Task: estimate the SevenNet-0 (machine-learned potential) result for ordered AuAlSe₀.₅Te₁.₅ in No. 5.
Answer: shear modulus (VRH average) 10.89 GPa, polycrystalline Young's modulus (Hill) 30.39 GPa, ν_VRH 0.396, longitudinal wave velocity of the polycrystalline aggregate 3.143 km s⁻¹, transverse elastic wave velocity in the polycrystal 1.306 km s⁻¹ and Debye characteristic temperature from elastic data 142.2 K

Q: What does DFT (r2SCAN) give for WCrPt6 in Pmm2?
A: The crystal density is 19.36 g/cm^3, the average nearest-neighbor distance is 2.743 Å, the unit-cell edge length a is 4.529 Å, the lattice parameter b is 5.530 Å, the c lattice constant is 4.817 Å and the average distance from the Pt site to its 12 nearest neighbors is 2.774 Å.

Task: estimate the SCAN result for NiAl3 in Pmmm (+0.8% biaxial strain in the (001) plane).
Answer: average volume per atom 13.7 Å³/atom

Q: What does DFT (PBEsol) give for Ti₅Ru₃ in No. 123?
A: The average volume per atom is 14.6 Å³/atom.

Q: What does vdW-DF2 give for CrCu7 in Fm-3m (remark: doubtful: it includes the strain energy of another functional's geometry)?
A: The heat of formation is 0.15 eV atom⁻¹.

Q: What does DFT (PBEsol) give for Y2CdS4 in Fd-3m (on the lattice of Sc2CdS4)?
A: The hole effective mass (harmonic mean over directions) is 0.444 m_e.

Task: estimate the SOGGA result for Al₆N₃As₂Sb in No. 8 (cell parameters taken from Ga₆N₃As₂Sb).
Answer: density of electronic states g(E) within roughly 0.4 eV on either side of the Fermi level 0.119 states/eV per atom

Q: What does DD-r2SCANH give for YCuS2 in P3m1?
A: The calculated lowest direct bandgap is 3.240 eV.

Q: What does DFT (r2SCAN) give for WIr₂ in No. 12?
A: The bulk modulus is 358 GPa.

Task: estimate the GAM result for Co4FePtNi12 in P-1.
Answer: density of electronic states g(E) within roughly 0.4 eV on either side of the Fermi level 1.202 states/eV per atom, spin polarization near the Fermi level -76.16 % and highest spin moment of any atom 2.927 μ_B

Q: What does DFT (PBEsol) give for PdAgSn₄ in No. 123?
A: The heat of formation is -0.21 eV atom⁻¹.

Q: What does r2SCAN+D3(BJ) give for C₂H₅O₃Re in No. 14 (pressure: 3 GPa)?
A: The calculated E_g is 3.79 eV.